NbTa3N4 (space group C2)
functional: rSCAN
NbN–TaN mixing energy (I41md endmembers as reference): -1.982 meV atom⁻¹